DFT results

When HfNb2TiN2 (space group Pm) is calculated with SevenNet-l3i5 (machine-learned potential), the lowest optical phonon at the zone centre (negative if imaginary) is 102.0 cm⁻¹.

We ran DFT (PBEsol) on Ag2GeS2Te (space group Imm2) and found that its volume is 24.4 Å³ per atom.

We ran MACE-MPA-0 (machine-learned potential) on Tl2BaSn2Te4 (space group C2/m) (+1.5% uniaxial strain along [010]) and found that its volume is 38.5 Å³ per atom.

We ran MACE-MPA-0 (machine-learned potential) on Rb4K4SeS3 (space group Pm) and found that its formation energy is -1.04 eV per atom.

When GaAl2PAs2 (space group I-4m2) is calculated with vdW-DF3-opt1, the formation energy is -0.51 eV per atom.

When TaSiP (space group P4/nmm) is calculated with HSE06 hybrid DFT, the formation energy is -0.72 eV per atom.

When Mg4RhZn (space group P4/mmm) is calculated with SevenNet-l3i5 (machine-learned potential) (remark: without LO-TO splitting), the highest zone-center phonon frequency is 309 cm⁻¹.

We ran OFR2 on TiNbGe (space group I4/mmm) and found that its computed band gap is 0.00 eV.